{"compound": "amorphous 25.8In₂O₃·50.3ZnO·23.9HfO₂", "method": "r2SCAN+rVV10", "remark": "a learned potential made the glass", "harmonic c_V at 100 K [kJ/(kg K)]": 0.171, "harmonic c_V at 150 K [kJ/(kg K)]": 0.245, "harmonic c_V at 200 K [kJ/(kg K)]": 0.300, "harmonic c_V at 250 K [kJ/(kg K)]": 0.339, "harmonic c_V at 300 K [kJ/(kg K)]": 0.367, "harmonic c_V at 400 K [kJ/(kg K)]": 0.402}
{"compound": "amorphous H50Si30N20 at 1.970 g/cm³", "method": "r2SCAN+rVV10", "remark": "a learned potential made the glass", "harmonic c_V at 500 K [kJ/(kg K)]": 1.36, "harmonic c_V at 600 K [kJ/(kg K)]": 1.49}
{"compound": "amorphous 59.2TiO₂·23.2Bi₂O₃·17.6Nb₂O₅", "method": "r2SCAN+rVV10", "remark": "a learned potential made the glass", "harmonic c_V at 100 K [kJ/(kg K)]": 0.171, "harmonic c_V at 150 K [kJ/(kg K)]": 0.251, "harmonic c_V at 200 K [kJ/(kg K)]": 0.313, "harmonic c_V at 250 K [kJ/(kg K)]": 0.359, "harmonic c_V at 300 K [kJ/(kg K)]": 0.392, "harmonic c_V at 400 K [kJ/(kg K)]": 0.435}
{"compound": "amorphous Ta80Hf13Sc7 oxide", "method": "r2SCAN+rVV10", "remark": "a learned potential made the glass", "harmonic c_V at 100 K [kJ/(kg K)]": 0.128, "harmonic c_V at 150 K [kJ/(kg K)]": 0.188, "harmonic c_V at 200 K [kJ/(kg K)]": 0.235, "harmonic c_V at 250 K [kJ/(kg K)]": 0.270, "harmonic c_V at 300 K [kJ/(kg K)]": 0.297, "harmonic c_V at 400 K [kJ/(kg K)]": 0.332}
{"compound": "Fe₈₄Co₆B₁₀ amorphous alloy", "method": "DFT (r2SCAN)", "remark": "a learned potential made the glass", "harmonic c_V at 500 K [kJ/(kg K)]": 0.464, "harmonic c_V at 600 K [kJ/(kg K)]": 0.470}
{"compound": "a-Ge₂₄As₃₀Te₄₆", "method": "r2SCAN+rVV10", "remark": "a learned potential made the glass", "harmonic c_V at 500 K [kJ/(kg K)]": 0.249, "harmonic c_V at 600 K [kJ/(kg K)]": 0.250}
{"compound": "amorphous 51.3HfO₂·46.2SiO₂·2.6Ta₂O₅", "method": "r2SCAN+rVV10", "remark": "a learned potential made the glass", "harmonic c_V at 500 K [kJ/(kg K)]": 0.443, "harmonic c_V at 600 K [kJ/(kg K)]": 0.465}
{"compound": "Fe₅₃Co₃₄Zr₁₃ amorphous alloy", "method": "DFT (r2SCAN)", "remark": "a learned potential made the glass; some cells are partly ordered", "harmonic c_V at 100 K [kJ/(kg K)]": 0.233, "harmonic c_V at 150 K [kJ/(kg K)]": 0.308, "harmonic c_V at 200 K [kJ/(kg K)]": 0.345, "harmonic c_V at 250 K [kJ/(kg K)]": 0.365, "harmonic c_V at 300 K [kJ/(kg K)]": 0.376, "harmonic c_V at 400 K [kJ/(kg K)]": 0.389}
{"compound": "a-Si₇₀N₁₃O₉H₈ (density 2.172 g/cm³)", "method": "r2SCAN+rVV10", "remark": "a learned potential made the glass", "harmonic c_V at 100 K [kJ/(kg K)]": 0.286, "harmonic c_V at 150 K [kJ/(kg K)]": 0.457, "harmonic c_V at 200 K [kJ/(kg K)]": 0.589, "harmonic c_V at 250 K [kJ/(kg K)]": 0.688, "harmonic c_V at 300 K [kJ/(kg K)]": 0.762, "harmonic c_V at 400 K [kJ/(kg K)]": 0.861}
{"compound": "amorphous Si62N38 at 2.332 g/cm³", "method": "r2SCAN+rVV10", "remark": "a learned potential made the glass", "harmonic c_V at 500 K [kJ/(kg K)]": 0.919, "harmonic c_V at 600 K [kJ/(kg K)]": 0.966}
{"compound": "a-Si₇₉C₂₁ (density 2.414 g/cm³)", "method": "r2SCAN+rVV10", "remark": "a learned potential made the glass", "harmonic c_V at 500 K [kJ/(kg K)]": 0.889, "harmonic c_V at 600 K [kJ/(kg K)]": 0.922}
{"compound": "a-(SnO₂)₀.₆(ZnO)₀.₄", "method": "r2SCAN+rVV10", "remark": "a learned potential made the glass", "harmonic c_V at 100 K [kJ/(kg K)]": 0.177, "harmonic c_V at 150 K [kJ/(kg K)]": 0.260, "harmonic c_V at 200 K [kJ/(kg K)]": 0.325, "harmonic c_V at 250 K [kJ/(kg K)]": 0.372, "harmonic c_V at 300 K [kJ/(kg K)]": 0.407, "harmonic c_V at 400 K [kJ/(kg K)]": 0.450}
{"compound": "amorphous 66.7Al₂O₃·33.3ZrO₂", "method": "r2SCAN+rVV10", "remark": "a learned potential made the glass", "harmonic c_V at 500 K [kJ/(kg K)]": 0.838, "harmonic c_V at 600 K [kJ/(kg K)]": 0.879}
{"compound": "amorphous Al64Sr22Hf7Si7 oxide", "method": "r2SCAN+rVV10", "remark": "a learned potential made the glass", "harmonic c_V at 500 K [kJ/(kg K)]": 0.701, "harmonic c_V at 600 K [kJ/(kg K)]": 0.734}
{"compound": "Co₇₇Ta₁₄P₉ amorphous alloy", "method": "DFT (r2SCAN)", "remark": "a learned potential made the glass; some cells are partly ordered", "harmonic c_V at 100 K [kJ/(kg K)]": 0.188, "harmonic c_V at 150 K [kJ/(kg K)]": 0.250, "harmonic c_V at 200 K [kJ/(kg K)]": 0.282, "harmonic c_V at 250 K [kJ/(kg K)]": 0.301, "harmonic c_V at 300 K [kJ/(kg K)]": 0.311, "harmonic c_V at 400 K [kJ/(kg K)]": 0.323}
{"compound": "amorphous Si56Ca44 oxynitride with 18% N", "method": "r2SCAN+rVV10", "remark": "a learned potential made the glass", "harmonic c_V at 100 K [kJ/(kg K)]": 0.276, "harmonic c_V at 150 K [kJ/(kg K)]": 0.429, "harmonic c_V at 200 K [kJ/(kg K)]": 0.550, "harmonic c_V at 250 K [kJ/(kg K)]": 0.645, "harmonic c_V at 300 K [kJ/(kg K)]": 0.722, "harmonic c_V at 400 K [kJ/(kg K)]": 0.832}